| formula | system | method | remark | result |
|---|---|---|---|---|
| InSb (F-43m) at a substitutional Si doping level of 2.3×10²⁰ cm⁻³ (In-site dopant fraction x = 1.56%) | neutral dopant repeated periodically, cell clamped at the dopant-free r2SCAN+rVV10 lattice, SO coupling ignored | r2SCAN meta-GGA | the same calculation in HSE06 missed its lab check | rigid-band blue shift of the absorption edge of the undoped host at the same electron density 0.889 eV; optical effective mass m*_opt from rigidly filling the undoped host's conduction band with as many electrons 0.161 m0; ħω_p (unscreened, undoped host in the RBA, equal electron density) 1.39 eV |
| wurtzite CdS (P6₃mc) in which 1.39% of the Cd sites hold Ga, a dopant density of 2.8×10²⁰ cm⁻³ | neutral dopant repeated periodically, cell clamped at the dopant-free r2SCAN+rVV10 lattice, SO coupling ignored | TASK on r2SCAN geometries | the same calculation in HSE06 missed its lab check | rigid-band blue shift of the absorption edge of the undoped host at the same electron density 0.664 eV; optical effective mass m*_opt from rigidly filling the undoped host's conduction band with as many electrons 0.332 m0; ħω_p (unscreened, undoped host in the RBA, equal electron density) 1.07 eV |
| Cl_O-doped rutile-type GeO2 (P42/mnm) at 2.08% O-site occupancy (1.5×10^21 cm^-3) | periodic neutral impurities, r2SCAN lattice of the undoped host, spin-orbit coupling neglected | HSE06 on r2SCAN geometries | this method missed its lab check | rigid-band blue shift of the absorption edge of the undoped host at the same electron density 1.543 eV; optical effective mass m*_opt from rigidly filling the undoped host's conduction band with as many electrons 0.471 m0; ħω_p (unscreened, undoped host in the RBA, equal electron density) 2.09 eV |
| InSb (F-43m) at a substitutional Te doping level of 9.0×10²⁰ cm⁻³ (Sb-site dopant fraction x = 6.25%) | neutral dopant repeated periodically, cell clamped at the dopant-free r2SCAN+rVV10 lattice, SO coupling ignored | LAK on r2SCAN geometries | the same calculation in HSE06 missed its lab check | rigid-band blue shift of the absorption edge of the undoped host at the same electron density 1.071 eV; optical effective mass m*_opt from rigidly filling the undoped host's conduction band with as many electrons 0.210 m0; ħω_p (unscreened, undoped host in the RBA, equal electron density) 2.43 eV |
| MgZnO2:Ta (space group Pmc2₁) with Ta substituting 6.25% of Mg, [Ta_Mg] = 1.3×10²¹ cm⁻³ | ordered alloy, periodic array of neutral dopants, at the undoped r2SCAN lattice, site symmetry 1, no spin-orbit coupling | TASK on r2SCAN geometries | the same calculation in HSE06 missed its lab check; another form is close in energy, and other methods may prefer it | rigid-band blue shift of the absorption edge of the undoped host at the same electron density 1.032 eV; optical effective mass m*_opt from rigidly filling the undoped host's conduction band with as many electrons 0.515 m0; ħω_p (unscreened, undoped host in the RBA, equal electron density) 1.88 eV |
| ZnTe (F-43m) with a substitutional nitrogen concentration of 1.1×10²¹ cm⁻³ (6.25% of the tellurium sublattice) | neutral dopant repeated periodically, cell clamped at the dopant-free r2SCAN+rVV10 lattice, SO coupling ignored | LAK on r2SCAN geometries | the same calculation in HSE06 missed its lab check | rigid-band blue shift of the absorption edge of the undoped host at the same hole density 0.454 eV; optical mass m_opt of the pristine host in the rigid-band approximation (RBA) at equivalent hole doping 0.548 m0; unscreened plasma energy of the undoped host in the rigid-band approximation at the same hole concentration 1.67 eV |
| InN (P63mc) with Se on 1.39% of the N sites (4.5×10²⁰ cm⁻³) | periodic array of neutral dopants, at the undoped r2SCAN lattice, no spin-orbit coupling | r2SCAN meta-GGA | the same calculation in HSE06 missed its lab check | absorption-edge upshift ΔE (undoped host + jellium, same electron concentration n) 1.351 eV; m*e,opt of the undoped host at matched carrier density with jellium compensation 0.334 m0; Drude plasma frequency of the pristine host with the same electron concentration and a uniform compensating background 1.36 eV |
| cubic ZnS (F-43m) with I/(I+S) = 1.56% (4.0×10²⁰ cm⁻³) | periodic neutral impurities, r2SCAN lattice of the undoped host, spin-orbit coupling neglected | r2SCAN meta-GGA | the same calculation in HSE06 missed its lab check | rigid-band blue shift of the absorption edge of the undoped host at the same electron density 0.794 eV; optical effective mass m*_opt from rigidly filling the undoped host's conduction band with as many electrons 0.360 m0; ħω_p (unscreened, undoped host in the RBA, equal electron density) 1.24 eV |
| GaN (P63mc) with Zr on 2.78% of the Ga sites (1.2×10²¹ cm⁻³) | periodic array of neutral dopants, at the undoped r2SCAN lattice, no spin-orbit coupling | r2SCAN meta-GGA | the same calculation in HSE06 missed its lab check | rigid-band blue shift of the absorption edge of the undoped host at the same electron density 1.526 eV; optical effective mass m*_opt from rigidly filling the undoped host's conduction band with as many electrons 0.463 m0; ħω_p (unscreened, undoped host in the RBA, equal electron density) 1.91 eV |
| MgZnO2 (Pmc21) with Al on 12.5% of the Mg sites (2.6×10²¹ cm⁻³) | ordered alloy, periodic array of neutral dopants, at the undoped r2SCAN lattice, no spin-orbit coupling | HSE06 on r2SCAN geometries | this method missed its lab check | rigid-band blue shift of the absorption edge of the undoped host at the same electron density 1.617 eV; optical effective mass m*_opt from rigidly filling the undoped host's conduction band with as many electrons 0.575 m0; ħω_p (unscreened, undoped host in the RBA, equal electron density) 2.52 eV |
| In2O3 (cubic, Ia-3) with a substitutional F content of 4.8×10²⁰/cm³ (1.04% of O lattice sites) | periodic neutral impurities, r2SCAN lattice of the undoped host, spin-orbit coupling neglected | r2SCAN meta-GGA | the same calculation in HSE06 missed its lab check | rigid-band blue shift of the absorption edge of the undoped host at the same electron density 0.854 eV; optical effective mass m*_opt from rigidly filling the undoped host's conduction band with as many electrons 0.329 m0; ħω_p (unscreened, undoped host in the RBA, equal electron density) 1.41 eV |
| InSb (F-43m) at a substitutional S doping level of 9.0×10²⁰ cm⁻³ (Sb-site dopant fraction x = 6.25%) | neutral dopant repeated periodically, cell clamped at the dopant-free r2SCAN+rVV10 lattice, SO coupling ignored | HSE06 on r2SCAN geometries | this method missed its lab check; the sampled k-points may miss some valleys | absorption-edge upshift ΔE (undoped host + jellium, same electron concentration n) 1.192 eV; m*e,opt of the undoped host at matched carrier density with jellium compensation 0.199 m0; Drude plasma frequency of the pristine host with the same electron concentration and a uniform compensating background 2.50 eV |